First-principles data

- monoclinic hafnium oxide [P21/c, monoclinic], (In_Hf–Li_i) defect complex, charge +1, spin 1/2, about C1 symmetry, nucleus: O with 2 Hf at 2.06 to 2.13 Å, 1 Li at 2.13 Å and 1 In at 2.15 Å, 4.95 Å from the atom with the most spin: DD-PBE0 on HSE06 geometries a_iso(¹⁷O) -4.33 MHz, ¹⁷O anisotropic hfi parameter (A∥ − a)/2 -4.30 MHz, Voronoi atomic spin population ρ 0.024 electrons